Computed values

1. Ca2MgSb2 in Cmc21, at 300 K: r²SCAN+rVV10 median MFP of heat-carrying phonons 31 nm, median group velocity of heat-carrying phonons 2.2 km/s, median τ of heat-carrying phonons 11 ps
2. pyrite-type CdO2: r2SCAN meta-GGA (remark: without LO-TO splitting) maximum zone-center phonon frequency (no LO-TO splitting) 874 1/cm
3. MgZnTe2 in Cm, holes: HSE06+SOC maximum power factor divided by relaxation time at 300 K 5.9 ×10¹⁰ W/(m K² s), maximum power factor divided by relaxation time at 600 K 17 ×10¹⁰ W/(m K² s), maximum power factor divided by relaxation time at 900 K 29 ×10¹⁰ W/(m K² s)
4. ordered CdTe0.2S0.8 in R3m, conduction electrons: r²SCAN+SOC (remark: The undoped crystal's own electrons and holes change the coefficient by 10 μV/K or more up to 10¹⁸ per cm³ at 300 K, up to 10¹⁹ at 600 K and up to 10¹⁹ at 900 K, and the second set's often at heavier doping and lower temperature too. Those values hang on the gap, and on giving electrons and holes the same relaxation time. r2SCAN can close a real gap. HSE06 gives these bands a gap of 0.31 eV) thermopower at 600 K for a doping level of 1e+18 cm⁻³ -54 μV K⁻¹, thermopower at 600 K for a doping level of 1e+19 cm⁻³ -97 μV K⁻¹, thermopower at 600 K for a doping level of 1e+20 cm⁻³ -52 μV K⁻¹
5. NaTbP2S6 in P-1, T/K = 300: r2SCAN meta-GGA phononic part of the thermal conductivity for heat flow along the crystallographic a axis 0.76 W m-1 K-1, phonon thermal conductivity along b 0.83 W m-1 K-1, c-axis lattice thermal conductivity 0.89 W m-1 K-1
6. wolframite-type MgMoO4 in P2/c, p-type transport: r²SCAN+SOC thermopower at 600 K for a doping level of 1e+18 cm⁻³ 818 μV K⁻¹, thermopower at 600 K for a doping level of 1e+19 cm⁻³ 620 μV K⁻¹, thermopower at 600 K for a doping level of 1e+20 cm⁻³ 422 μV K⁻¹, thermopower at 600 K for a doping level of 1e+21 cm⁻³ 228 μV K⁻¹
7. silver cobalt oxide (AgCoO2) in P63/mmc, T/K = 300: r²SCAN+U frequency below which phonons contribute 50% of κL 152 1/cm, frequency below which phonons contribute 90% of κL 310 1/cm
8. ZnGa2SeS3 in P1: r2SCAN meta-GGA largest component of the Pockels tensor 3.50 pm/V, maximum n³r 49.5 pm/V, maximum n³r/ε with ε along the applied field 5.48 pm/V